Relaxed structures from a DFT study of Ru substituting for Al at the Σ5 (210)[001] symmetric tilt grain boundary in CsCl-type RuAl

They can include metastable forms and reference structures, such as a clean host or a free molecule. Learned potentials proposed many of the starting structures, and made any amorphous part.

A bicrystal and its third vector (Al101Ru103, net moment 1 μB), relaxed in r2SCAN:
204
Lattice="8.9491 0 0 0 13.3405 -0.0022 0 -0.0038 23.1237" pbc="T T T"
Al 1.492 8.791 0.239
Al 4.473 8.79 0.238
Al 7.46 8.79 0.238
Ru 0 10.863 0.198
Ru 2.983 10.863 0.198
Ru 5.966 10.864 0.2
Al 1.492 2.015 0.327
Al 4.474 2.016 0.327
Al 7.459 2.016 0.327
Ru 0.002 4.006 0.523
Ru 2.981 4.006 0.523
Ru 5.966 4.006 0.521
Al 1.492 5.804 1.627
Al 4.474 5.802 1.625
Al 7.459 5.802 1.625
Al 1.492 12.461 1.629
Al 4.471 12.463 1.626
Al 7.462 12.463 1.626
Ru 0.001 7.884 1.984
Ru 2.982 7.884 1.984
Ru 5.966 7.88 1.976
Ru 0.001 1.169 2.056
Ru 2.983 1.169 2.055
Ru 5.966 1.168 2.052
Al 1.492 3.222 2.714
Al 4.475 3.219 2.717
Al 7.457 3.219 2.717
Al 1.492 9.863 2.737
Al 4.476 9.863 2.731
Al 7.456 9.863 2.731
Ru 5.966 11.801 3.449
Ru 0 5.167 3.467
Ru 2.984 5.167 3.467
Ru 5.966 5.165 3.461
Ru 0.001 11.8 3.458
Ru 2.983 11.801 3.459
Al 1.492 0.488 4.103
Al 4.477 0.489 4.102
Al 7.456 0.489 4.102
Al 1.492 7.204 4.054
Al 4.475 7.203 4.052
Al 7.458 7.203 4.052
Ru 0.002 2.486 4.708
Ru 2.982 2.486 4.707
Ru 5.966 2.487 4.709
Ru 2.986 9.174 4.724
Ru 5.966 9.166 4.714
Ru 8.946 9.174 4.724
Al 4.475 4.455 5.448
Al 7.457 4.455 5.448
Al 1.492 4.455 5.452
Al 1.492 11.113 5.514
Al 4.491 11.121 5.499
Al 7.441 11.121 5.498
Ru 5.966 6.506 6.047
Ru 2.986 6.509 6.054
Ru 8.946 6.508 6.055
Ru 2.985 13.124 6.088
Ru 5.966 13.138 6.09
Ru 8.948 13.124 6.087
Al 1.491 1.814 6.705
Al 4.465 1.813 6.7
Al 7.467 1.813 6.701
Al 1.491 8.501 6.687
Al 4.474 8.505 6.687
Al 7.458 8.505 6.687
Ru -0.001 3.791 7.446
Ru 2.983 3.79 7.446
Ru 5.966 3.781 7.438
Ru 5.966 10.397 7.547
Ru 0.01 10.405 7.561
Ru 2.972 10.405 7.562
Al 1.492 5.797 7.957
Al 4.489 5.786 7.957
Al 7.443 5.787 7.957
Al 4.476 12.482 8.048
Al 7.456 12.482 8.048
Al 1.492 12.484 8.053
Ru 0 1.166 8.743
Ru 2.984 1.167 8.743
Ru 5.966 1.181 8.729
Ru 2.991 7.768 8.763
Ru 5.966 7.781 8.777
Ru 8.942 7.767 8.763
Al 1.491 3.101 9.472
Al 4.464 3.103 9.471
Al 7.469 3.103 9.471
Ru 1.49 9.644 9.663
Al 4.449 9.712 9.675
Al 7.484 9.712 9.674
Ru 0.009 5.23 9.963
Ru 2.975 5.23 9.963
Ru 5.967 5.191 9.957
Ru 2.987 11.845 10.057
Ru 5.966 11.845 10.056
Ru 8.945 11.845 10.057
Al 1.492 0.553 10.608
Al 4.49 0.571 10.605
Al 7.443 0.572 10.605
Ru 4.498 7.199 10.764
Ru 7.432 7.2 10.764
Ru 1.492 7.293 10.755
Ru 0 2.482 11.774
Ru 2.982 2.483 11.774
Ru 5.966 2.491 11.779
Al 1.491 4.557 11.804
Al 4.468 4.562 11.8
Al 7.466 4.562 11.8
Al 1.492 11.3 11.876
Al 4.484 11.325 11.894
Al 7.448 11.325 11.894
Ru 0.006 9.322 12.086
Ru 2.977 9.321 12.086
Ru 5.966 9.33 12.125
Al 1.491 0.873 13.199
Al 4.475 0.872 13.199
Al 7.457 0.872 13.199
Al 1.492 7.504 13.2
Al 4.469 7.524 13.187
Al 7.464 7.524 13.187
Ru 5.967 5.456 13.54
Ru 0.003 5.441 13.558
Ru 2.981 5.441 13.558
Ru 0.003 12.161 13.614
Ru 2.98 12.162 13.614
Ru 5.966 12.165 13.628
Al 1.492 3.461 14.293
Al 4.482 3.467 14.289
Al 7.451 3.467 14.289
Al 1.492 10.108 14.284
Al 4.474 10.113 14.29
Al 7.458 10.113 14.291
Ru 2.984 1.533 15.03
Ru 5.966 1.532 15.03
Ru 8.948 1.532 15.031
Ru -0.001 8.162 15.03
Ru 2.985 8.162 15.029
Ru 5.966 8.163 15.03
Al 1.492 6.129 15.63
Al 4.478 6.129 15.621
Al 7.455 6.129 15.621
Al 1.492 12.838 15.661
Al 4.472 12.837 15.663
Al 7.46 12.837 15.663
Ru 2.985 4.16 16.285
Ru 5.967 4.161 16.285
Ru 8.948 4.159 16.285
Ru 0.001 10.843 16.274
Ru 2.983 10.843 16.274
Ru 5.966 10.842 16.278
Al 1.492 8.868 17.012
Al 4.475 8.87 17.014
Al 7.458 8.87 17.014
Al 1.492 2.222 17.088
Al 4.475 2.22 17.088
Al 7.457 2.22 17.088
Ru 0 0.198 17.645
Ru 2.983 0.198 17.645
Ru 5.966 0.196 17.644
Ru 2.986 6.821 17.618
Ru 5.967 6.82 17.618
Ru 8.947 6.821 17.619
Al 1.492 4.833 18.267
Al 4.476 4.831 18.269
Al 7.458 4.831 18.269
Al 1.492 11.511 18.266
Al 4.473 11.51 18.268
Al 7.459 11.509 18.268
Ru 0.002 9.528 19.004
Ru 2.982 9.528 19.004
Ru 5.967 9.528 19.007
Ru 0.001 2.929 19.121
Ru 2.984 2.929 19.12
Ru 5.967 2.928 19.118
Al 1.492 7.501 19.531
Al 4.476 7.502 19.534
Al 7.457 7.502 19.534
Al 1.492 0.846 19.606
Al 4.475 0.846 19.606
Al 7.458 0.846 19.606
Ru 0.001 12.161 20.292
Ru 2.983 12.161 20.292
Ru 5.967 12.162 20.29
Ru 0.001 5.54 20.373
Ru 2.983 5.54 20.374
Ru 5.966 5.539 20.378
Al 1.492 10.25 21.029
Al 4.476 10.249 21.028
Al 7.457 10.248 21.028
Al 1.492 3.615 21.254
Al 4.476 3.616 21.254
Al 7.457 3.616 21.254
Ru 5.966 8.149 21.514
Ru 0.001 8.153 21.51
Ru 2.982 8.153 21.51
Ru 0 1.485 21.617
Ru 2.983 1.485 21.617
Ru 5.966 1.486 21.618
Al 1.492 12.779 22.158
Al 4.476 12.779 22.157
Al 7.457 12.779 22.157
Ru 1.492 6.183 22.351
Ru 4.469 6.183 22.352
Ru 7.464 6.183 22.352
